DFT results

## CoCr₂Ni₉ (P4/mmm, #123)
r²SCAN results
interband ε_2 at 0.5 eV: 101
interband ε_2 at 0.75 eV: 74
interband ε_2 at 1 eV: 58
interband ε_2 at 1.25 eV: 55
interband ε_2 at 1.5 eV: 38
interband ε_2 at 2 eV: 22

## IrRu₂V (P1, #1)
r²SCAN results
interband ε_2 at 0.5 eV: 102
interband ε_2 at 0.75 eV: 84
interband ε_2 at 1 eV: 74
interband ε_2 at 1.25 eV: 58
interband ε_2 at 1.5 eV: 50
interband ε_2 at 2 eV: 49

## Ni5Pd4 (I4/mmm)
r²SCAN results
interband ε_2 at 3 eV: 10
interband ε_2 at 5 eV: 4.9

## Ir₄PSi (P4/mmm, #123)
r²SCAN results
interband ε_2 at 3 eV: 15
interband ε_2 at 5 eV: 9.4